[r²SCAN] amorphous indium gallium zinc oxide with an atomic ratio of In:Ga:Zn = 1:1:2, O atom (bonded to 2 In and 2 Zn at 1.99 to 2.12 Å), quenched, defect-free, sample ID 6 (remark: such values missed their lab check; a learned potential made the glass): ¹⁷O C_Q = -1.18 MHz, EFG tensor asymmetry = 0.61
[optB88-vdW//rev-vdW-DF2] dissociation of Mo(NH2)Cl4* into MoCl4* and NH2* on Mo/N-terminated β-Mo2N(001) (remark: this method puts whole depositions too far uphill): surface reaction energy ΔE, each adsorbate in its own cell = -0.35 eV
[r2SCAN molecular dynamics] initially bare Cu(111), after adding 9.1 Cl per nm², one impact of a neutral 25 eV Ar atom, incident along the normal, on a line that passes 0.30 Å from Cu 0.5 Å below the top and 1.30 Å from Cu 2.5 Å below the top, slab at 0 K (remark: one trajectory, not a mean): end-of-run kinetic energy of the non-escaping atoms at t = 202 fs = 5.84 eV, potential-energy increase ΔEp in the final frame, at 202 fs = 8.53 eV, energy dissipated by the damping representing the surrounding solid by the end of the 202 fs run = 7.81 eV
[r2SCAN+rVV10 with spin–orbit coupling] intralayer interstitial Cr in free-standing monolayer MoTe2 (2H phase) (remark: such values missed their lab check): (−/0) charge transition level above the VBM = 0.93 eV, (−/0) charge transition level below the CBM = 0.11 eV, position of the 0/-1 defect transition level relative to E_vac = -4.02 eV, (2−/−) charge transition level above the VBM = 1.74 eV, (2−/−) charge transition level below the CBM = -0.70 eV, position of the -1/-2 defect transition level relative to E_vac = -3.20 eV
[r²SCAN] Mg substituting for Al at the (112)[1-10] symmetric tilt grain boundary in θ-CuAl2, substituting on the most compressed Al site, one solute atom per 0.83 nm² (remark: not checked against measurements): energy change on moving the solute from a substitutional site in bulk CuAl2 to the segregation site = 0.08 eV
[rev-vdW-DF2] elementary step CH3CHC* + * → CH2CHC* + H* on Ru(10-11) (remark: not checked against measurements): surface reaction energy ΔE, each adsorbate in its own cell = -0.44 eV
[LAK ΔSCF on r2SCAN geometries] amorphous indium gallium zinc oxide with an atomic ratio of In:Ga:Zn = 2:3:1, O atom (of a hydroxyl; neighbours Ga at 1.90 Å (which has 4 O), Ga at 1.98 Å (3 O); H at 1.003 Å; 1.0 Å from the defect) at interstitial H (charge -1; as a hydroxyl; nearest metals Ga at 2.5 Å, Ga at 2.7 Å, In at 2.8 Å, In at 3.0 Å and Ga at 3.2 Å) (remark: a learned potential made the glass; it may ionize in a larger cell; metals trap two of the electrons, and in HSE06 such forms are almost never as stable as charge +1; without the cell's charged background, about 0.2 eV higher per unit of positive charge): XPS chemical shift ΔEb of the O 1s level relative to its mean in the defect-free film = 0.84 eV
[r2SCAN + Boltzmann transport] Heusler ScCu2In (remark: this method missed its lab check): ρph(295 K) = 14.0 μΩ cm, ρph(373 K) = 17.8 μΩ cm, ρph(673 K) = 31.8 μΩ cm
[transition-state theory on ωB97M-V//r2SCAN+rVV10] a-SiO2 with a surface OH coverage of 4.1 per nm², reaction OH* + MeSO3H → O3SMe* + H2O (MeSO3H = methanesulfonic acid), A = 1.45 nm², P = 10 Pa (remark: r2SCAN+rVV10 missed its lab check on sticking probabilities; one patch of a glass that a learned potential made; the slab has a lower form): lg(r_net / s⁻¹) per site, competing pathways excluded, T = 150 °C = 3.0, lg(r_net / s⁻¹) per site, competing pathways excluded, T = 250 °C = 2.1, lg(r_net / s⁻¹) per site, competing pathways excluded, T = 350 °C = 1.3, lg(r_net / s⁻¹) per site, competing pathways excluded, T = 450 °C = 0.7
[HSE06 on r2SCAN geometries] amorphous indium gallium zinc oxide with an atomic ratio of In:Ga:Zn = 2:1:1, O atom (bonded to 2 In, 1 Ga and 1 Zn; 3.96 Å from the defect) at interstitial H (charge -1; as H on metal; nearest metals Zn at 1.7 Å, Zn at 1.8 Å, In at 2.1 Å, In at 3.1 Å and In at 3.3 Å) (remark: such values missed their lab check; a learned potential made the glass; usually not the lowest form at this charge): ¹⁷O C_Q = 3.92 MHz
[ωB97M-V//ωB97X-D3(BJ)] gas-phase dissociative electron attachment e⁻ + SnMe2Br → SnMeBr⁻ + CH3 (remark: not checked against measurements): thermodynamic threshold (T = 0 K) = 0.13 eV
[HSE] O substituting for N in an isolated β-ZrNCl monolayer (remark: depends on the cell's size; not checked against measurements): formation energy when neutral (from O2 gas and N2 gas) = -2.20 eV